Task: estimate the rMS-RPBEl result for In5Cu2Ag (Cm) (remark: doubtful: the k-mesh, or the interpolation on it, may be too coarse).
Answer: electronic DOS in a window of about ±0.2 eV centered on the Fermi energy 0.327 states/eV per atom